crystal  space group  case  functional  DOS near E<sub>F</sub> (about ±0.4 eV) [states/eV per atom]
skutterudite rhodium triphosphide  -  neutral P-site vacancy, periodic cell with 32 atoms  DFT-HSE06  0.141
Nb5Tl  Cmmm  -  optB88-vdW  0.837